Computed values

Task: estimate the DFT-HSE06 result for Ga substituting for As in Sc2AsO (R-3m) (1 in 7).
Answer: electronic density of states near the Fermi level (within about 0.4 eV) 0.363 states/eV per atom

Q: What does r2SCAN+rVV10 give for a Cu substitutional on Zn (site 3 of 4) in ordered Cd0.5Zn0.5S0.875Se0.125 (P3m1) (1 in 12) (remark: doubtful: it includes the strain energy of another functional's geometry)?
A: The ΔE_sub is 2.04 eV.

Q: What does DFT-HSE06 give for the (10-10) facet of Sn6AuCo (R-3) (9.1 Å film) (remark: doubtful: the cells may differ in a second way, such as a distortion that only some of them made, so their differences needn't come from the stated change)?
A: The electron work function is 4.09 eV.

Q: What does PBEsol+DMFT give for the (001) facet of CuNi4Se8 (F-43m) (4.9 Å film)?
A: The largest screened d-shell local moment in the paramagnetic phase is 0.072 μ_B, the largest unscreened (instantaneous) d-shell local moment is 1.089 μ_B and the mass enhancement m*/m is 1.165.

Q: What does DFT-HSE06 give for a neutral Pd-on-La antisite in ZnPdLa2O6 (R-3) (30-atom cell)?
A: The computed maximum gap around the Fermi energy is 2.136 eV, the computed highest occupied to lowest unoccupied eigenvalue gap is 2.136 eV, the net spin magnetic moment per cell is 1 μ_B and the maximum local spin moment is 0.585 μ_B.

Task: estimate the DFT (LDA) result for the (10-10) facet of InHf5 (P-62m) (9.4 Å film) (remark: doubtful: it includes the strain energy of another functional's geometry).
Answer: surface energy per unit area 2.46 J/m2

Q: What does rVV10 give for HfTaSe2Te2 (Cm) (remark: without LO-TO splitting)?
A: The highest-frequency Γ mode without LO–TO splitting is 212 cm⁻¹.

Q: What does vdW-DF2 give for a neutral vacancy on the Sr sublattice in Ga3Co2Sr (Cmcm) (24-atom cell, from the pure elements) (remark: doubtful: it includes the strain energy of another functional's geometry)?
A: The defect formation energy is 1.31 eV.

Q: What does DFT-PBEsol give for NaLiTiCrSe4 (P2/m)?
A: The average volume per atom is 19.4 Å³/atom.

Task: estimate the DFT-PBEsol result for Ni2PdPtGe4 (Pm).
Answer: average volume per atom 14.6 Å³/atom

Q: What does HISS give for the (100) facet of NiCs2Cl5 (I4mm) (10.8 Å film)?
A: The net magnetization is 0.12 μB/atom.

Q: What does DFT-r2SCAN give for a neutral vacancy on the N sublattice (site 4 of 4) in VHf5C2N4 (P3m1) (48-atom cell)?
A: The average displacement of first-nearest-neighbor atoms away from the defect site is 0.074 angstrom and the maximum change in position of a host atom is 0.150 angstrom.

Task: estimate the DFT-PBEsol result for the (110) facet of Ni2Fe3Mn (P4mm) (8.0 Å film).
Answer: electron work function 4.75 eV

Q: What does HISS give for the (100) surface of Mg2Sn2GeO8 (C2/m) (5.0 Å film)?
A: The E_vac − E_VBM is 8.93 eV.

Task: estimate the evGW@r2SCAN result for a B substitutional on Ga in hexagonal GaInO3 (P6_3/mmc) (1 in 6).
Answer: computed highest occupied to lowest unoccupied eigenvalue gap 3.174 eV

Q: What does DFT-r2SCAN give for Ti5WCo4 (P4/mmm)?
A: The electronic density of states near the Fermi level (within about 0.2 eV) is 0.971 states/eV per atom.

Q: What does HSE03 give for a Ru substitutional on Ta in trirutile VTa2O6 (1 in 8) (remark: not the ground state)?
A: The net spin magnetic moment per cell is 9 μ_B.

Task: estimate the DFT-PBEsol result for the (110) facet of RhNaRb2F6 (Fm-3m) (6.0 Å film).
Answer: computed min. direct gap 1.859 eV

Task: estimate the DFT-PBEsol result for the (110) surface of GaGe2Sb (I-42d) (4.2 Å film).
Answer: electron work function 4.62 eV

Task: estimate the TM result for the (001) facet of InPd (P2_13) (5.2 Å film).
Answer: electron work function 4.44 eV

Q: What does r2SCAN+D3(BJ) give for ordered Hf0.5Zr0.5MoO5 (P-1) (remark: doubtful)?
A: The directionally averaged hole effective mass (harmonic mean) is 0.630 m_e.

Q: What does DFT-r2SCAN give for a neutral Li-on-Fe antisite in FeAc2LiO6 (Fm-3m) (40-atom cell) (remark: not the ground state)?
A: The average displacement of first-nearest-neighbor atoms away from the defect site is 0.106 angstrom and the maximum change in position of a host atom is 0.106 angstrom.

Task: estimate the PET-OMAD-S (machine-learned potential) result for the (010) facet of SnNb2Hf (P2_1/m) (3.6 Å film) (remark: doubtful).
Answer: surface energy per unit area 1.99 J/m2

Task: estimate the PET-OMAD-S (machine-learned potential) result for an In substitutional on Hg (site 4 of 4) in Zn3Hg4Te7 (Cm) (1 in 12).
Answer: ΔE_sub -0.28 eV